Computed values

Within HISS + one-dimensional multiphonon theory with HSE06 coupling, the point defect S_{O} in HZO (Pc) (on the O site with 1 Hf + 2 Zr neighbours at a mean 2.11 Å, net spin 0 μB at charge 0 and 1 μB at charge -1, in a metastable form at charge 0) (remark: from an extrapolated curve; near or past the s-wave limit, so it only shows fast capture; such values missed their lab check badly, and real capture can be far faster) is found to have an electron capture cross section by direct multiphonon emission at 300 K for the defect in charge state 0 of 2.6e-14 cm².